crystal & case & theory & remark & result \\
\hline
aqueous [Ag(NH3)2]⁺ & linear, singlet & ωB97M-V/SMD//B3LYP-D4 with no outer waters & - & E(HOMO) -9.878 eV; orbital energy of the possibly diffuse LUMO 0.776 eV; gas-to-solution transfer energy (continuum solvent model) -242.4 kJ mol⁻¹; μ (center-of-mass origin) 0.01 D \\
[Co(C$_{2}$H$_{4}$O$_{7}$P$_{2}$)(H$_{2}$O)$_{3}$]⁻ anion in water & octahedral, quintet, ligand bound by 1 alcohol O and 2 phosphoryl O, protonated at phosphoryl O; ligand, in any protonation state: 1-hydroxyethane-1,1-diphosphonate & ωB97M-V/SMD//B3LYP-D4 with no outer waters & a ligand is largely a radical, so the oxidation state is only formal & E(HOMO) -8.575 eV; orbital energy of the possibly diffuse LUMO -1.577 eV; gas-to-solution transfer energy (continuum solvent model) -448.6 kJ mol⁻¹; μ (center-of-mass origin) 21.85 D \\
[Cu(C$_{2}$H$_{8}$N$_{2}$)(H$_{2}$O)$_{3}$]2+ in water & square pyramidal, doublet, ligand bound by 2 amine N; ligand, in any protonation state: ethylenediamine & ωB97M-V/SMD//B3LYP-D4 with no outer waters & - & E(HOMO) -10.313 eV; orbital energy of the possibly diffuse LUMO -0.760 eV; gas-to-solution transfer energy (continuum solvent model) -863.6 kJ mol⁻¹; μ (center-of-mass origin) 2.38 D \\
aqueous [Si(C$_{2}$H$_{5}$O$_{2}$)(OH)$_{3}$] complex & tetrahedral, singlet, ligand bound by 1 alcohol O, protonated at alcohol O; ligand, in any protonation state: ethylene glycol & ωB97M-V/SMD//B3LYP-D4 with no outer waters & - & E(HOMO) -10.621 eV; orbital energy of the possibly diffuse LUMO 0.724 eV; gas-to-solution transfer energy (continuum solvent model) -76.8 kJ mol⁻¹; μ 3.72 D \\
aqueous [BiCl(H2O)7]²⁺ & dodecahedral, singlet & ωB97M-V/SMD//B3LYP-D4 with no outer waters & - & E(HOMO) -10.379 eV; orbital energy of the possibly diffuse LUMO 0.404 eV; gas-to-solution transfer energy (continuum solvent model) -947.1 kJ mol⁻¹; μ (center-of-mass origin) 10.78 D \\
[Ru(C$_{2}$H$_{6}$NO)(H$_{2}$O)$_{4}$]2+ in water & octahedral, doublet, ligand bound by 1 alcohol O and 1 amine N; ligand, in any protonation state: ethanolamine & ωB97M-V/SMD//B3LYP-D4 with no outer waters & - & E(HOMO) -9.405 eV; orbital energy of the possibly diffuse LUMO -0.672 eV; gas-to-solution transfer energy (continuum solvent model) -924.6 kJ mol⁻¹; μ (center-of-mass origin) 11.48 D \\
[Co(SO$_{4}$)(H$_{2}$O)$_{5}$]⁺(aq) & octahedral, singlet, ligand bound by 1 sulfuryl O; ligand, in any protonation state: sulfate & ωB97M-V/SMD//B3LYP-D4 with no outer waters & - & E(HOMO) -10.501 eV; orbital energy of the possibly diffuse LUMO -1.070 eV; gas-to-solution transfer energy (continuum solvent model) -555.7 kJ mol⁻¹; μ (center-of-mass origin) 27.26 D \\
aqueous [Si(C$_{3}$H$_{2}$O$_{4}$)(C$_{3}$H$_{3}$O$_{4}$)(OH)(H$_{2}$O)$_{2}$] complex & octahedral, singlet, ligand bound by 3 carboxyl O, protonated at carboxyl O; ligand, in any protonation state: malonate & ωB97M-V/SMD//B3LYP-D4 with no outer waters & - & E(HOMO) -10.400 eV; orbital energy of the possibly diffuse LUMO 0.689 eV; gas-to-solution transfer energy (continuum solvent model) -159.8 kJ mol⁻¹; μ 12.63 D \\